Simulation summary

Ba2F2ICl (P4mm) was studied in r2SCAN+D4 (remark: doubtful: it includes the strain energy of another functional's geometry), where its energy of mixing from BaFI and BaFCl in the P4/nmm structure equals 21.06 meV/atom.